First-principles data

hybrid DFT (HSE06) gives Sr at the Al position (Sr(Al)) in ordered Ga0.5Al0.5Sb in P-4m2, No. 115 (alloy with ordered site occupancies) a d_min(Sr–Sb), q = 0 of 3.04 Å, an off-centre displacement of the Sr atom at charge 0 of 0.93 Å, a d_min(Sr–Sb), q = -1 of 3.10 Å and an off-centre displacement of the Sr atom at charge -1 of 0.98 Å.